First-principles data

TaTiN2 (space group #141), zinc hopping between interstitial positions, ordered alloy; DFT-r2SCAN; Bader atomic charge of zinc in the transition-state configuration: 0.81 e; m_Zn at the TS: 0 μB; relaxation volume ΔV_rel at the transition state: 20.8 Å3; shortest Zn–N separation in the transition-state geometry: 1.83 Å; shortest Zn–Ti separation in the transition-state geometry: 2.17 Å
Nb (space group #229), zinc at an interstitial site (Zn_i); DFT-r2SCAN; partial charge on zinc from Bader analysis: -0.98 e; magnetic moment on the Zn atom: 0 μB; Ω_rel: 21.6 Å3; shortest Zn-Nb interatomic distance: 2.35 Å
an extra Zn atom in amorphous MoN, relaxed from the largest voids, mean over sites; DFT-r2SCAN (remark: a learned potential made the glass); Bader charge of Zn at the transition state of the easiest hop: 0.72 e; QTAIM atomic volume of Zn at the saddle point of the hop with the smallest migration barrier: 11.2 Å3; magnetic moment of Zn at the easiest hop's saddle: 0 μB; nearest-neighbor distance of Zn at the saddle point of the lowest-barrier hop: 1.95 Å